Relaxed structures from a DFT study of P on Mo's site at the ⟨100⟩ edge dislocation in Mo (Im-3m)

They can include metastable forms and reference structures, such as a clean host or a free molecule. Learned potentials proposed many of the starting structures, and made any amorphous part.

The defect in the dipole's cell (Mo587P), relaxed in PBEsol with the first 380 atoms held:
588
Lattice="33.1361 0 0 0.0801 30.9729 2.2131 0 0 8.8525" pbc="T T T"
Mo 2.434 0.115 2.214
Mo 15.677 0.063 2.215
Mo 5.752 0.269 2.214
Mo 12.323 0.321 2.215
Mo 9.05 0.395 2.215
Mo 23.997 1.814 2.214
Mo 20.755 1.873 2.214
Mo 27.247 1.895 2.215
Mo 30.522 2.029 2.214
Mo 17.471 2.063 2.214
Mo 0.67 2.172 2.214
Mo 3.99 2.324 2.214
Mo 14.122 2.3 2.215
Mo 7.349 2.524 2.214
Mo 10.694 2.629 2.215
Mo 22.416 4.029 2.215
Mo 25.617 4.036 2.215
Mo 19.206 4.133 2.215
Mo 28.83 4.128 2.214
Mo 15.973 4.303 2.215
Mo 32.056 4.253 2.214
Mo 2.166 4.386 2.214
Mo 5.458 4.538 2.214
Mo 12.685 4.525 2.216
Mo 8.857 4.796 2.215
Mo 24.039 6.228 2.215
Mo 20.884 6.273 2.215
Mo 27.196 6.273 2.215
Mo 17.724 6.394 2.215
Mo 30.359 6.372 2.214
Mo 0.39 6.494 2.215
Mo 3.573 6.622 2.215
Mo 11.289 6.626 2.218
Mo 14.548 6.554 2.215
Mo 6.757 6.777 2.215
Mo 19.416 8.543 2.215
Mo 22.511 8.459 2.215
Mo 25.614 8.457 2.215
Mo 28.721 8.528 2.214
Mo 31.82 8.642 2.214
Mo 16.344 8.687 2.215
Mo 1.76 8.773 2.214
Mo 13.34 8.846 2.216
Mo 4.787 8.926 2.214
Mo 7.712 9.121 2.216
Mo 10.466 9.086 2.216
Mo 21.018 10.728 2.215
Mo 24.078 10.677 2.214
Mo 27.144 10.715 2.214
Mo 30.202 10.817 2.214
Mo 17.98 10.856 2.215
Mo 0.104 10.951 2.214
Mo 14.979 11.032 2.215
Mo 3.113 11.105 2.214
Mo 12.019 11.245 2.215
Mo 6.087 11.284 2.215
Mo 9.059 11.44 2.216
Mo 31.664 13.139 2.214
Mo 1.531 13.295 2.214
Mo 13.554 13.409 2.215
Mo 4.524 13.46 2.214
Mo 7.526 13.598 2.215
Mo 10.556 13.59 2.215
Mo 33.128 15.487 2.214
Mo 2.993 15.645 2.214
Mo 6.005 15.781 2.215
Mo 9.036 15.83 2.215
Mo 12.066 15.757 2.214
Mo 1.456 17.835 2.215
Mo 4.477 17.969 2.215
Mo 10.555 18.044 2.214
Mo 7.514 18.054 2.215
Mo 2.918 20.157 2.215
Mo 5.977 20.26 2.215
Mo 9.043 20.297 2.214
Mo 1.3 22.333 2.214
Mo 4.4 22.446 2.214
Mo 7.506 22.517 2.214
Mo 10.61 22.515 2.213
Mo 2.761 24.602 2.214
Mo 5.925 24.702 2.214
Mo 9.081 24.747 2.214
Mo 1.064 26.721 2.214
Mo 4.29 26.847 2.214
Mo 7.504 26.938 2.214
Mo 10.705 26.945 2.214
Mo 32.45 28.802 2.214
Mo 2.599 28.945 2.214
Mo 5.874 29.08 2.214
Mo 12.366 29.101 2.214
Mo 9.124 29.161 2.214
Mo 30.687 30.859 2.214
Mo 0.778 0.038 4.427
Mo 4.091 0.192 4.427
Mo 13.983 0.196 4.428
Mo 7.407 0.346 4.428
Mo 10.68 0.395 4.428
Mo 22.375 1.824 4.427
Mo 25.617 1.842 4.427
Mo 19.115 1.961 4.427
Mo 28.881 1.958 4.428
Mo 32.161 2.1 4.427
Mo 2.322 2.247 4.427
Mo 15.801 2.174 4.428
Mo 5.661 2.414 4.427
Mo 12.339 2.514 4.428
Mo 9 2.595 4.428
Mo 24.013 4.018 4.428
Mo 20.811 4.069 4.428
Mo 27.222 4.077 4.428
Mo 17.583 4.215 4.428
Mo 30.44 4.188 4.428
Mo 0.538 4.319 4.428
Mo 14.342 4.405 4.428
Mo 3.791 4.456 4.427
Mo 7.144 4.661 4.428
Mo 10.455 4.899 4.429
Mo 22.459 6.238 4.428
Mo 25.615 6.241 4.428
Mo 19.301 6.326 4.428
Mo 28.774 6.317 4.427
Mo 31.938 6.432 4.428
Mo 16.128 6.475 4.428
Mo 1.97 6.557 4.427
Mo 12.932 6.615 4.43
Mo 5.148 6.69 4.428
Mo 8.415 6.878 4.427
Mo 24.06 8.447 4.428
Mo 20.96 8.493 4.428
Mo 27.167 8.486 4.428
Mo 17.872 8.609 4.428
Mo 30.271 8.582 4.427
Mo 0.225 8.705 4.427
Mo 3.281 8.844 4.428
Mo 14.824 8.769 4.429
Mo 11.86 8.926 4.429
Mo 6.259 9.002 4.428
Mo 9.098 9.301 4.43
Mo 22.546 10.692 4.428
Mo 25.611 10.685 4.427
Mo 19.496 10.786 4.428
Mo 28.675 10.76 4.427
Mo 16.474 10.94 4.428
Mo 31.725 10.88 4.427
Mo 1.613 11.026 4.427
Mo 13.495 11.123 4.428
Mo 4.602 11.191 4.428
Mo 7.555 11.398 4.428
Mo 10.557 11.389 4.429
Mo 30.156 13.068 4.427
Mo 0.031 13.216 4.427
Mo 15.046 13.31 4.428
Mo 3.028 13.378 4.427
Mo 6.022 13.54 4.428
Mo 12.062 13.508 4.428
Mo 9.043 13.622 4.428
Mo 31.628 15.407 4.428
Mo 1.492 15.567 4.427
Mo 4.498 15.715 4.428
Mo 7.518 15.821 4.428
Mo 10.553 15.811 4.428
Mo 33.089 17.759 4.428
Mo 2.965 17.906 4.428
Mo 5.994 18.022 4.428
Mo 12.071 18.002 4.427
Mo 9.035 18.062 4.428
Mo 1.396 20.094 4.428
Mo 4.446 20.214 4.428
Mo 7.51 20.289 4.427
Mo 10.575 20.283 4.427
Mo 2.85 22.392 4.428
Mo 5.954 22.488 4.427
Mo 9.06 22.527 4.427
Mo 1.182 24.542 4.427
Mo 4.346 24.657 4.427
Mo 7.506 24.734 4.427
Mo 10.661 24.736 4.427
Mo 32.583 26.655 4.427
Mo 2.68 26.786 4.427
Mo 5.898 26.898 4.427
Mo 12.31 26.905 4.427
Mo 9.107 26.956 4.427
Mo 30.798 28.727 4.428
Mo 0.96 28.874 4.427
Mo 4.24 29.016 4.427
Mo 14.005 29.014 4.428
Mo 7.503 29.132 4.427
Mo 10.745 29.151 4.428
Mo 29.029 30.782 4.428
Mo 32.342 30.936 4.427
Mo 2.434 0.115 6.641
Mo 15.677 0.063 6.641
Mo 5.753 0.269 6.64
Mo 12.323 0.321 6.641
Mo 9.05 0.395 6.641
Mo 23.997 1.814 6.641
Mo 20.755 1.873 6.64
Mo 27.247 1.895 6.641
Mo 30.522 2.029 6.641
Mo 17.471 2.063 6.641
Mo 0.67 2.172 6.641
Mo 3.99 2.324 6.64
Mo 14.122 2.3 6.641
Mo 7.349 2.524 6.641
Mo 10.694 2.629 6.641
Mo 22.416 4.029 6.641
Mo 25.617 4.036 6.641
Mo 19.206 4.133 6.641
Mo 28.83 4.128 6.641
Mo 15.973 4.303 6.641
Mo 32.056 4.253 6.641
Mo 2.166 4.386 6.641
Mo 5.458 4.538 6.64
Mo 12.685 4.525 6.642
Mo 8.857 4.797 6.641
Mo 24.039 6.228 6.641
Mo 20.884 6.273 6.641
Mo 27.196 6.273 6.641
Mo 17.724 6.394 6.641
Mo 30.359 6.372 6.64
Mo 0.39 6.494 6.641
Mo 3.573 6.622 6.641
Mo 11.289 6.626 6.643
Mo 14.548 6.554 6.642
Mo 6.757 6.777 6.641
Mo 19.416 8.543 6.641
Mo 22.511 8.459 6.641
Mo 25.614 8.457 6.641
Mo 28.721 8.528 6.641
Mo 31.82 8.642 6.64
Mo 16.344 8.687 6.642
Mo 1.76 8.773 6.64
Mo 13.34 8.846 6.643
Mo 4.787 8.926 6.641
Mo 7.712 9.121 6.642
Mo 10.466 9.086 6.643
Mo 21.018 10.728 6.641
Mo 24.078 10.677 6.641
Mo 27.144 10.715 6.64
Mo 30.202 10.817 6.64
Mo 17.98 10.856 6.641
Mo 0.104 10.951 6.64
Mo 14.979 11.032 6.641
Mo 3.113 11.105 6.64
Mo 12.019 11.245 6.641
Mo 6.087 11.284 6.641
Mo 9.059 11.44 6.642
Mo 31.664 13.139 6.64
Mo 1.531 13.295 6.64
Mo 13.554 13.409 6.641
Mo 4.524 13.46 6.64
Mo 7.526 13.598 6.641
Mo 10.556 13.59 6.641
Mo 33.128 15.487 6.64
Mo 2.993 15.645 6.641
Mo 6.005 15.781 6.641
Mo 9.036 15.83 6.641
Mo 12.066 15.757 6.641
Mo 1.456 17.835 6.641
Mo 4.477 17.969 6.641
Mo 10.555 18.044 6.64
Mo 7.514 18.054 6.641
Mo 2.918 20.157 6.641
Mo 5.977 20.26 6.641
Mo 9.043 20.297 6.64
Mo 1.3 22.333 6.641
Mo 4.4 22.446 6.641
Mo 7.506 22.517 6.64
Mo 10.61 22.515 6.64
Mo 2.761 24.602 6.641
Mo 5.925 24.702 6.64
Mo 9.081 24.747 6.64
Mo 1.064 26.721 6.64
Mo 4.29 26.847 6.64
Mo 7.504 26.938 6.64
Mo 10.705 26.945 6.64
Mo 32.45 28.802 6.641
Mo 2.599 28.945 6.64
Mo 5.874 29.08 6.64
Mo 12.366 29.101 6.641
Mo 9.124 29.161 6.64
Mo 30.687 30.859 6.641
Mo 0.778 0.038 8.854
Mo 4.091 0.192 8.854
Mo 13.983 0.196 8.854
Mo 7.407 0.346 8.854
Mo 10.68 0.395 8.855
Mo 22.375 1.824 8.854
Mo 25.617 1.842 8.854
Mo 19.115 1.961 8.854
Mo 28.881 1.958 8.855
Mo 32.161 2.1 8.854
Mo 2.322 2.247 8.854
Mo 15.801 2.174 8.855
Mo 5.661 2.414 8.854
Mo 12.339 2.514 8.855
Mo 9 2.595 8.855
Mo 24.013 4.018 8.855
Mo 20.811 4.069 8.854
Mo 27.222 4.077 8.854
Mo 17.583 4.215 8.854
Mo 30.44 4.188 8.854
Mo 0.538 4.319 8.854
Mo 14.341 4.405 8.855
Mo 3.791 4.456 8.854
Mo 7.144 4.661 8.855
Mo 10.456 4.897 8.856
Mo 22.459 6.238 8.855
Mo 25.615 6.241 8.855
Mo 19.301 6.326 8.855
Mo 28.774 6.317 8.854
Mo 31.938 6.432 8.855
Mo 16.128 6.475 8.855
Mo 1.97 6.557 8.854
Mo 12.932 6.615 8.857
Mo 5.148 6.69 8.855
Mo 8.415 6.878 8.854
Mo 24.06 8.447 8.855
Mo 20.96 8.493 8.855
Mo 27.167 8.486 8.854
Mo 17.872 8.609 8.855
Mo 30.271 8.582 8.854
Mo 0.225 8.705 8.854
Mo 3.281 8.844 8.854
Mo 14.824 8.769 8.856
Mo 11.86 8.926 8.856
Mo 6.259 9.002 8.855
Mo 9.098 9.301 8.856
Mo 22.546 10.692 8.854
Mo 25.611 10.685 8.854
Mo 19.496 10.786 8.855
Mo 28.675 10.76 8.854
Mo 16.474 10.94 8.855
Mo 31.725 10.88 8.854
Mo 1.613 11.026 8.854
Mo 13.495 11.123 8.855
Mo 4.602 11.192 8.854
Mo 7.555 11.398 8.854
Mo 10.557 11.389 8.855
Mo 30.156 13.068 8.854
Mo 0.031 13.216 8.854
Mo 15.046 13.31 8.855
Mo 3.028 13.378 8.854
Mo 6.022 13.54 8.855
Mo 12.062 13.508 8.855
Mo 9.043 13.622 8.855
Mo 31.628 15.407 8.854
Mo 1.492 15.567 8.854
Mo 4.498 15.715 8.855
Mo 7.518 15.821 8.855
Mo 10.553 15.811 8.854
Mo 33.089 17.759 8.855
Mo 2.965 17.906 8.854
Mo 5.994 18.022 8.855
Mo 12.071 18.002 8.854
Mo 9.035 18.062 8.854
Mo 1.396 20.094 8.855
Mo 4.446 20.214 8.854
Mo 7.51 20.289 8.854
Mo 10.575 20.283 8.854
Mo 2.85 22.392 8.854
Mo 5.954 22.488 8.854
Mo 9.06 22.527 8.854
Mo 1.182 24.542 8.854
Mo 4.346 24.657 8.854
Mo 7.506 24.734 8.854
Mo 10.661 24.736 8.853
Mo 32.583 26.655 8.854
Mo 2.68 26.786 8.854
Mo 5.898 26.898 8.854
Mo 12.31 26.905 8.854
Mo 9.107 26.956 8.854
Mo 30.798 28.727 8.854
Mo 0.96 28.874 8.854
Mo 4.24 29.016 8.854
Mo 14.005 29.014 8.854
Mo 7.503 29.132 8.854
Mo 10.745 29.151 8.854
Mo 29.029 30.782 8.854
Mo 32.342 30.936 8.854
Mo 22.572 12.929 2.214
Mo 25.612 12.928 2.214
Mo 19.542 13.03 2.215
Mo 28.644 13.014 2.214
Mo 16.538 13.207 2.215
Mo 24.094 15.145 2.214
Mo 21.059 15.201 2.214
Mo 27.118 15.213 2.214
Mo 30.127 15.339 2.214
Mo 18.05 15.37 2.214
Mo 15.061 15.579 2.214
Mo 22.57 17.367 2.214
Mo 25.586 17.408 2.214
Mo 19.561 17.523 2.213
Mo 28.581 17.543 2.215
Mo 31.579 17.687 2.215
Mo 16.579 17.754 2.213
Mo 13.58 17.937 2.214
Mo 24.03 19.577 2.214
Mo 21.11 19.672 2.213
Mo 26.976 19.756 2.215
Mo 18.149 19.913 2.213
Mo 29.972 19.885 2.215
Mo 33.003 20.025 2.215
Mo 15.146 20.117 2.213
Mo 12.105 20.249 2.214
P 22.576 21.677 2.213
Mo 25.238 21.994 2.214
Mo 19.844 22.082 2.212
Mo 28.26 22.077 2.215
Mo 31.335 22.202 2.214
Mo 16.811 22.277 2.213
Mo 13.718 22.434 2.214
Mo 21.935 24.064 2.211
Mo 26.352 24.261 2.215
Mo 18.614 24.393 2.213
Mo 29.548 24.352 2.215
Mo 32.728 24.476 2.214
Mo 15.424 24.578 2.213
Mo 12.245 24.703 2.214
Mo 23.913 26.041 2.216
Mo 20.603 26.356 2.213
Mo 27.713 26.453 2.215
Mo 30.957 26.585 2.214
Mo 17.209 26.651 2.213
Mo 13.936 26.839 2.214
Mo 22.397 28.403 2.214
Mo 25.728 28.41 2.215
Mo 19.039 28.65 2.213
Mo 29.144 28.657 2.215
Mo 15.667 28.902 2.214
Mo 24.072 30.568 2.214
Mo 20.791 30.676 2.214
Mo 27.358 30.696 2.215
Mo 17.447 30.901 2.214
Mo 24.093 12.915 4.427
Mo 21.054 12.966 4.428
Mo 27.13 12.962 4.428
Mo 18.036 13.109 4.428
Mo 22.576 15.159 4.427
Mo 25.608 15.172 4.425
Mo 19.553 15.277 4.425
Mo 28.623 15.276 4.426
Mo 16.557 15.479 4.427
Mo 13.565 15.675 4.428
Mo 21.056 17.428 4.426
Mo 24.086 17.36 4.426
Mo 27.087 17.474 4.425
Mo 18.07 17.641 4.425
Mo 30.082 17.613 4.428
Mo 15.082 17.853 4.426
Mo 25.522 19.655 4.432
Mo 19.611 19.797 4.434
Mo 28.485 19.814 4.426
Mo 16.644 20.029 4.424
Mo 31.49 19.956 4.427
Mo 13.625 20.192 4.426
Mo 23.908 21.817 4.364
Mo 21.244 21.903 4.395
Mo 26.783 22.018 4.411
Mo 29.804 22.137 4.424
Mo 18.308 22.181 4.415
Mo 32.885 22.268 4.427
Mo 15.257 22.365 4.422
Mo 12.165 22.485 4.427
Mo 20.231 24.273 4.425
Mo 27.965 24.295 4.43
Mo 31.146 24.413 4.429
Mo 17.031 24.491 4.425
Mo 13.835 24.65 4.426
Mo 22.292 26.202 4.419
Mo 26.059 26.363 4.429
Mo 18.88 26.533 4.42
Mo 29.345 26.52 4.428
Mo 15.564 26.753 4.425
Mo 24.083 28.33 4.421
Mo 20.738 28.509 4.421
Mo 27.473 28.57 4.428
Mo 17.35 28.782 4.427
Mo 22.441 30.598 4.427
Mo 25.709 30.609 4.429
Mo 19.126 30.784 4.427
Mo 22.565 19.535 4.453
Mo 24.692 24.266 4.454
Mo 22.572 12.928 6.641
Mo 25.612 12.928 6.64
Mo 19.542 13.029 6.641
Mo 28.645 13.012 6.64
Mo 16.537 13.205 6.641
Mo 21.061 15.205 6.64
Mo 24.093 15.151 6.64
Mo 27.116 15.217 6.64
Mo 30.125 15.34 6.641
Mo 18.053 15.371 6.64
Mo 15.064 15.579 6.64
Mo 22.571 17.382 6.64
Mo 25.591 17.41 6.64
Mo 19.558 17.528 6.64
Mo 28.584 17.542 6.641
Mo 31.582 17.687 6.641
Mo 16.577 17.754 6.639
Mo 13.579 17.936 6.64
Mo 24.066 19.564 6.641
Mo 21.071 19.654 6.64
Mo 27.007 19.742 6.641
Mo 18.128 19.924 6.639
Mo 29.986 19.884 6.641
Mo 33.008 20.025 6.642
Mo 15.136 20.118 6.639
Mo 12.102 20.249 6.64
Mo 22.618 21.741 6.639
Mo 25.342 21.933 6.641
Mo 19.782 22.09 6.639
Mo 28.286 22.071 6.641
Mo 31.337 22.202 6.641
Mo 16.789 22.281 6.638
Mo 13.715 22.435 6.64
Mo 21.843 24.164 6.637
Mo 26.342 24.253 6.641
Mo 29.545 24.348 6.641
Mo 18.607 24.399 6.639
Mo 32.728 24.476 6.64
Mo 15.419 24.578 6.639
Mo 12.245 24.704 6.64
Mo 23.891 26.074 6.641
Mo 20.552 26.392 6.639
Mo 27.711 26.45 6.641
Mo 30.958 26.585 6.641
Mo 17.198 26.653 6.64
Mo 13.934 26.84 6.64
Mo 22.392 28.405 6.64
Mo 25.724 28.404 6.641
Mo 19.034 28.653 6.64
Mo 29.143 28.657 6.641
Mo 15.67 28.901 6.641
Mo 24.072 30.567 6.641
Mo 20.79 30.675 6.64
Mo 27.358 30.697 6.641
Mo 17.445 30.903 6.641
Mo 22.565 19.535 8.826
Mo 25.522 19.655 8.85
Mo 19.611 19.797 8.844
Mo 24.692 24.265 8.83
Mo 24.093 12.915 8.853
Mo 21.054 12.966 8.853
Mo 27.13 12.962 8.852
Mo 18.036 13.109 8.853
Mo 22.576 15.159 8.854
Mo 25.608 15.172 8.855
Mo 19.553 15.277 8.856
Mo 28.622 15.277 8.855
Mo 16.557 15.479 8.854
Mo 13.565 15.676 8.853
Mo 21.055 17.428 8.853
Mo 24.086 17.361 8.855
Mo 27.087 17.474 8.856
Mo 18.07 17.641 8.855
Mo 30.082 17.613 8.854
Mo 15.082 17.853 8.853
Mo 28.485 19.814 8.856
Mo 16.643 20.029 8.854
Mo 31.49 19.956 8.855
Mo 13.625 20.191 8.853
Mo 23.908 21.816 8.918
Mo 21.245 21.903 8.88
Mo 26.782 22.018 8.871
Mo 29.804 22.137 8.859
Mo 18.308 22.181 8.86
Mo 32.885 22.268 8.855
Mo 15.257 22.365 8.857
Mo 12.165 22.486 8.853
Mo 20.231 24.273 8.852
Mo 27.964 24.295 8.852
Mo 31.146 24.413 8.853
Mo 17.03 24.491 8.854
Mo 13.836 24.65 8.853
Mo 22.294 26.202 8.86
Mo 26.058 26.362 8.853
Mo 18.88 26.533 8.858
Mo 29.345 26.52 8.854
Mo 15.564 26.753 8.855
Mo 24.083 28.33 8.859
Mo 20.738 28.508 8.858
Mo 27.473 28.57 8.855
Mo 17.35 28.782 8.854
Mo 22.441 30.598 8.854
Mo 25.709 30.609 8.852
Mo 19.127 30.785 8.853
